Q: What does HSE06 give for AcCuF6 in C2/m (pressure: 7.5 GPa)?
A: The longest distance from Ac to its first shell of neighbours is 2.659 Å and the change in volume is -6.076 %.